First-principles data

## Ca$_2$Pt$_2$Al in Immm, no. 71, +1.5% uniaxial strain parallel to [001]
PBEsol results
average volume per atom: 21.1 Å^3/atom

## RbAg$_2$TlSe$_2$ in P$\bar{3}$m1, no. 164
r2SCAN results
lowest optical phonon frequency at Γ (imaginary shown as negative): 41.78 cm⁻¹